First-principles data

Crystal  Symmetry  System  Method  Result
Cd2SeTe  R3m, No. 160  -  HSE06  calculated band gap Eg 0.94 eV
Y6ScAlN8  C2/m, No. 12  -0.5% biaxial strain in the (001) plane  PBEsol  E_strained − E_unstrained 0.860 meV per atom; mean in-plane normal stress in the tension-positive convention -1.963 GPa